Computed values

We ran DD-r²SCANH+SOC on HfO₆SnZn₂ (R3, rhombohedral) and found that its theoretical direct band gap is 5.442 eV.

We ran HSE06 hybrid DFT on Ba₃InO (Pm3̄m, cubic) ((001) plane strained biaxially by +2%) and found that its electronic density of states near the Fermi level (within about 0.2 eV) is 0.838 states/eV per atom.

We ran r²SCAN+rVV10 on CuHg2ScSe4 (I-4) (on the lattice of CuHg2AlSe4) and found that its theoretical direct band gap is 1.060 eV.

We ran PBEsol+SOC on IrMoV₂ (Fm3̄m, cubic) and found that its electronic density of states near the Fermi level (within about 0.2 eV) is 1.077 states/eV per atom.

When Rb₂S₄SnTh (P2/m, monoclinic) is calculated with r²SCAN+SOC (remark: doubtful), the harmonic mean of the directional hole effective masses is 0.561 m₀.

We ran DFT (PBEsol) on LaNRh₂Si₂ (I4/mmm, tetragonal) and found that its V/N is 15.6 Å^3/atom.

We ran HSEsol on InAl6Sb3As4 (C2/m) and found that its theoretical bandgap energy is 0.00 eV.

When Hf3TiN3 (R3m) is calculated with SevenNet-0 (machine-learned potential), the formation energy from the elements is -1.54 eV atom⁻¹.

When FePt (P4/mmm, tetragonal) (with the lattice vectors of TaPt) is calculated with HSE06 hybrid DFT, the theoretical bandgap energy is 0.00 eV.

We ran r2SCAN meta-GGA on CdSiBr6 (R-3) and found that its theoretical bandgap energy is 1.60 eV.

When V2Al3 (P-1) is calculated with HISS, the electronic density of states near the Fermi level (within about 0.4 eV) is 0.216 states/eV per atom.

When LaNi2BiC (Cmcm) is calculated with r2SCAN meta-GGA, the mass density is 8.780 g cm⁻³, the mean NN distance is 2.143 angstrom, the lattice parameter a is 4.126 angstrom, the lattice parameter b is 12.58 angstrom, the lattice constant c is 6.957 angstrom and the mean distance between the bismuth site and the 6 closest atoms is 2.740 angstrom.